Q: What does DFT-r2SCAN give for SiC in F-43m (in shear on (111) along [1-10], other stresses relaxed)?
A: The interatomic distance of the most elongated Si-C neighbor pair at 0% applied shear strain is 1.886 Å, the interatomic distance of the most elongated Si-C neighbor pair at 1.4% applied shear strain is 1.886 Å, the interatomic distance of the most elongated Si-C neighbor pair at 3.5% applied shear strain is 1.887 Å, the interatomic distance of the most elongated Si-C neighbor pair at 7% applied shear strain is 1.890 Å, the interatomic distance of the most elongated Si-C neighbor pair at 10.5% applied shear strain is 1.896 Å and the interatomic distance of the most elongated Si-C neighbor pair at 14% applied shear strain is 1.903 Å.